Computed values

According to DFT (PBEsol), intermetallic NbNi₂Cu (space group I4/mmm) has an elastic constant C13 of 185.2 GPa, an elastic constant C33 of 288.4 GPa, an elastic constant C44 of 106.9 GPa, a Drude plasma energy (mean over directions) of 2.932 eV, a Drude plasma energy (in the basal plane) of 3.167 eV and a Drude plasma energy (along c) of 2.395 eV.
At the DFT (PBEsol) level, cesium sodium cadmium selenide (CsNaCdSe₂) (space group I4̄m2) shows an elastic constant C13 of 12.15 GPa, an elastic constant C33 of 29.90 GPa, an elastic constant C44 of 8.82 GPa, a Poisson's ratio (Hill average) of 0.265, a longitudinal speed of sound in a polycrystal of 2.810 km/s and a transverse speed of sound in a polycrystal of 1.590 km/s.
At the DFT (PBEsol) level, NaLiSn2I6 (space group R3) shows an elastic constant C13 of 14.92 GPa, an elastic constant C33 of 26.14 GPa, an elastic constant C44 of 8.56 GPa, a Poisson's ratio (Hill average) of 0.346, a longitudinal speed of sound in a polycrystal of 2.342 km/s and a transverse speed of sound in a polycrystal of 1.135 km/s.
According to DFT (r2SCAN), Li₃WO₃F₃ (space group R3) has an elastic constant C13 of 33.74 GPa, an elastic constant C33 of 136.3 GPa, an elastic constant C44 of 30.83 GPa, a Poisson's ratio (Hill average) of 0.263, a longitudinal speed of sound in a polycrystal of 4.868 km/s and a transverse speed of sound in a polycrystal of 2.759 km/s.
At the DFT (PBEsol) level, intermetallic MgTaIr₂ (space group I4/mmm) shows an elastic constant C13 of 182.5 GPa, an elastic constant C33 of 375.3 GPa, an elastic constant C44 of 129.8 GPa, a Drude plasma energy (mean over directions) of 4.965 eV, a Drude plasma energy (in the basal plane) of 1.688 eV and a Drude plasma energy (along c) of 8.261 eV.
At the DFT (r2SCAN) level, ScPt2In (space group P4/mmm) shows an elastic constant C13 of 116.2 GPa, an elastic constant C33 of 247.6 GPa, an elastic constant C44 of 57.79 GPa, a Drude plasma energy (mean over directions) of 5.139 eV, a Drude plasma energy (in the basal plane) of 6.172 eV and a Drude plasma energy (along c) of 1.747 eV.
According to DFT (PBEsol), intermetallic V₂In (space group I4/mmm) has an elastic constant C13 of 94.41 GPa, an elastic constant C33 of 219.1 GPa, an elastic constant C44 of 111.5 GPa, a Drude plasma energy (mean over directions) of 4.065 eV, a Drude plasma energy (in the basal plane) of 4.756 eV and a Drude plasma energy (along c) of 2.078 eV.
According to HSE06+D3(BJ), ScAs3Te6 (space group R3m) has an elastic constant C13 of 31.98 GPa, an elastic constant C33 of 70.33 GPa, an elastic constant C44 of 43.83 GPa and a Poisson's ratio (Hill average) of 0.221.
At the rVV10 level, Mg2Al2S2Se3 (space group P-3m1) shows an elastic constant C13 of 16.12 GPa, an elastic constant C33 of 60.70 GPa, an elastic constant C44 of 12.77 GPa and a Poisson's ratio (Hill average) of 0.274.
At the DFT (PBEsol) level, Pb3SnO6 (space group R-3) shows an elastic constant C13 of 56.74 GPa, an elastic constant C33 of 157.1 GPa, an elastic constant C44 of 51.20 GPa, a Poisson's ratio (Hill average) of 0.294, a longitudinal speed of sound in a polycrystal of 4.227 km/s and a transverse speed of sound in a polycrystal of 2.284 km/s.
At the HISS level, lithium copper titanium sulfide (Li₂Cu₂TiS₄) (space group I4̄2m) shows an elastic constant C13 of 26.43 GPa, an elastic constant C33 of 52.22 GPa, an elastic constant C44 of 14.73 GPa, a Poisson's ratio (Hill average) of 0.286, a longitudinal speed of sound in a polycrystal of 4.774 km/s and a transverse speed of sound in a polycrystal of 2.613 km/s.
According to rev-vdW-DF2, MgAl2Te4 (space group R-3m) has an elastic constant C13 of 10.44 GPa, an elastic constant C33 of 41.26 GPa, an elastic constant C44 of 9.57 GPa and a Poisson's ratio (Hill average) of 0.274.
According to DFT (PBEsol), Ga₄BP₅ (space group I4̄m2) has an elastic constant C13 of 66.14 GPa, an elastic constant C33 of 165.0 GPa, an elastic constant C44 of 74.21 GPa, a Poisson's ratio (Hill average) of 0.240, a Vickers hardness (empirical estimate) of 9.142 GPa and a longitudinal speed of sound in a polycrystal of 6.603 km/s.
According to DFT (PBEsol), intermetallic MgTiCuIn (space group P4mm) has an elastic constant C13 of 63.55 GPa, an elastic constant C33 of 113.5 GPa, an elastic constant C44 of 54.29 GPa, a Drude plasma energy (mean over directions) of 3.441 eV, a Drude plasma energy (in the basal plane) of 3.558 eV and a Drude plasma energy (along c) of 3.195 eV.
According to DFT (PBEsol), francium scandium selenide (FrScSe₂) (space group R3̄m) has an elastic constant C13 of 25.01 GPa, an elastic constant C33 of 93.44 GPa, an elastic constant C44 of 27.08 GPa, a Poisson's ratio (Hill average) of 0.248, a longitudinal speed of sound in a polycrystal of 3.533 km/s and a transverse speed of sound in a polycrystal of 2.044 km/s.
At the DFT (PBEsol) level, intermetallic TaIr₂Ni (space group P4/mmm) shows an elastic constant C13 of 243.4 GPa, an elastic constant C33 of 463.8 GPa, an elastic constant C44 of 189.6 GPa, a Poisson's ratio (Hill average) of 0.283, a longitudinal speed of sound in a polycrystal of 5.301 km/s and a transverse speed of sound in a polycrystal of 2.917 km/s.
At the DFT (PBEsol) level, intermetallic SrMgGa₂ (space group R3m) shows an elastic constant C13 of 25.79 GPa, an elastic constant C33 of 39.21 GPa, an elastic constant C44 of 26.58 GPa, a Drude plasma energy (mean over directions) of 3.636 eV, a Drude plasma energy (in the basal plane) of 3.275 eV and a resistivity times mean free path, ρλ (mean over directions) of 19.93 10⁻¹⁶ Ω m².
According to DFT (r2SCAN), MoCu (space group P4/mmm) has an elastic constant C13 of 167.5 GPa, an elastic constant C33 of 265.4 GPa, an elastic constant C44 of 122.0 GPa, a Poisson's ratio (Hill average) of 0.382, a longitudinal speed of sound in a polycrystal of 5.438 km/s and a transverse speed of sound in a polycrystal of 2.376 km/s.
According to DFT (PBEsol), cesium sodium cadmium sulfide (CsNaCdS₂) (space group I4̄m2) has an elastic constant C13 of 12.46 GPa, an elastic constant C33 of 33.47 GPa, an elastic constant C44 of 7.73 GPa, a Poisson's ratio (Hill average) of 0.275, a longitudinal speed of sound in a polycrystal of 3.148 km/s and a transverse speed of sound in a polycrystal of 1.755 km/s.
According to DFT (PBEsol), rubidium potassium gold phosphide (RbKAu₄P₂) (space group I4̄) has an elastic constant C13 of 42.69 GPa, an elastic constant C33 of 119.5 GPa, an elastic constant C44 of 3.00 GPa, a Poisson's ratio (Hill average) of 0.430, a longitudinal speed of sound in a polycrystal of 2.485 km/s and a transverse speed of sound in a polycrystal of 0.871 km/s.
According to hybrid DFT (HSE06), VZrCN (space group R3m) has an elastic constant C13 of 169.5 GPa, an elastic constant C33 of 535.4 GPa, an elastic constant C44 of 198.0 GPa, a Poisson's ratio (Hill average) of 0.233, a longitudinal speed of sound in a polycrystal of 8.924 km/s and a transverse speed of sound in a polycrystal of 5.268 km/s.
At the HSEsol level, titanium zinc germanide (Ti₂ZnGe) (space group P4/mmm) shows an elastic constant C13 of 104.0 GPa, an elastic constant C33 of 217.9 GPa, an elastic constant C44 of 126.8 GPa, a Poisson's ratio (Hill average) of 0.250, a longitudinal speed of sound in a polycrystal of 6.231 km/s and a transverse speed of sound in a polycrystal of 3.599 km/s.
According to DFT (PBEsol), Na3AuC4N4 (space group R3c) has an elastic constant C13 of 13.26 GPa, an elastic constant C33 of 37.46 GPa, an elastic constant C44 of 3.26 GPa, a Poisson's ratio (Hill average) of 0.379, a longitudinal speed of sound in a polycrystal of 3.017 km/s and a transverse speed of sound in a polycrystal of 1.330 km/s.
At the DFT (PBEsol) level, Ca₂PI (space group P3̄m1) shows an elastic constant C13 of 10.44 GPa, an elastic constant C33 of 77.77 GPa, an elastic constant C44 of 5.60 GPa, a Poisson's ratio (Hill average) of 0.313, a longitudinal speed of sound in a polycrystal of 3.982 km/s and a transverse speed of sound in a polycrystal of 2.078 km/s.
At the DFT (PBEsol) level, Y2VCu3 (space group R-3m) shows an elastic constant C13 of 69.32 GPa, an elastic constant C33 of 153.3 GPa, an elastic constant C44 of 33.49 GPa, a largest spin moment on one atom of 2.093 μB, a Poisson's ratio (Hill average) of 0.351 and a longitudinal speed of sound in a polycrystal of 4.321 km/s.
According to hybrid DFT (HSE06), Ba2ZnGa (space group P4/mmm) has an elastic constant C13 of 13.99 GPa, an elastic constant C33 of 40.26 GPa, an elastic constant C44 of 20.46 GPa, a Poisson's ratio (Hill average) of 0.200, a longitudinal speed of sound in a polycrystal of 3.046 km/s and a transverse speed of sound in a polycrystal of 1.865 km/s.
At the PBEsol+D4+SOC level, rubidium potassium copper antimonide (RbK₄CuSb₂) (space group R3̄m) shows an elastic constant C13 of 5.02 GPa, an elastic constant C33 of 44.86 GPa, an elastic constant C44 of 1.35 GPa and a Poisson's ratio (Hill average) of 0.356.
According to DFT (PBEsol), intermetallic Ta₂CrMn₃ (space group R3̄m) has an elastic constant C13 of 182.6 GPa, an elastic constant C33 of 389.7 GPa, an elastic constant C44 of 80.88 GPa, a largest spin moment on one atom of 0.872 μB, a Poisson's ratio (Hill average) of 0.337 and a longitudinal speed of sound in a polycrystal of 5.474 km/s.
At the DFT (PBEsol) level, VRuCo2 (space group P4/mmm) shows an elastic constant C13 of 212.9 GPa, an elastic constant C33 of 430.8 GPa, an elastic constant C44 of 212.9 GPa, a Poisson's ratio (Hill average) of 0.273, a longitudinal speed of sound in a polycrystal of 7.060 km/s and a transverse speed of sound in a polycrystal of 3.943 km/s.
At the DFT (PBEsol) level, calcium scandium selenide (CaScSe₂) (space group P4/mmm) shows an elastic constant C13 of 17.49 GPa, an elastic constant C33 of 169.1 GPa, an elastic constant C44 of 32.19 GPa, a Poisson's ratio (Hill average) of 0.234, a longitudinal speed of sound in a polycrystal of 5.296 km/s and a transverse speed of sound in a polycrystal of 3.121 km/s.
According to DFT-LDA, Y₂SbSe (space group P4/mmm) has an elastic constant C13 of 18.43 GPa, an elastic constant C33 of 206.1 GPa, an elastic constant C44 of 27.63 GPa, a Poisson's ratio (Hill average) of 0.259, a longitudinal speed of sound in a polycrystal of 4.742 km/s and a transverse speed of sound in a polycrystal of 2.706 km/s.
According to hybrid DFT (HSE06), Cs₂SnCl₅I (space group I4mm) has an elastic constant C13 of 5.85 GPa, an elastic constant C33 of 11.70 GPa, an elastic constant C44 of 5.29 GPa, a Poisson's ratio (Hill average) of 0.268, a longitudinal speed of sound in a polycrystal of 2.042 km/s and a transverse speed of sound in a polycrystal of 1.150 km/s.